DFT results

formula & space group & experiment & theory & result \\
\hline
orthorhombic N2OSi2 & Imm2 & N2OSi2 (Cmc21): density = 2.8 g/cm³ (theoretical (fully dense) density) & r²SCAN+rVV10 & calculated density 2.82 g/cm3 \\
AgZn2BS4 & I-4 & - & r²SCANh & ΔE_f -0.64 eV/atom \\
Li2CoS2 & Fdd2 & - & r²SCAN & calculated density 2.67 g/cm3; cohesive energy 3.80 eV/atom \\
tetragonal Br4CuGa & P-42c & - & r²SCAN & atomic volume 29.6 Å3/atom \\
RaB3O5Cl & P-421m & - & r²SCAN & net magnetic moment μ 0.00 μB/atom \\
cubic Br6GeTl2 & Fm-3m & - & HSE06+D3 & atomic volume 29.7 Å3/atom \\
monoclinic La2O6TcV & P21/c & - & r²SCAN & calculated density 6.95 g/cm3; decomposition energy (negative if stable) 76 meV per atom; cohesive energy 6.54 eV/atom \\
trigonal Cr2CsFeO8 & P-3 & - & r²SCAN+U & atomic volume 16.7 Å3/atom \\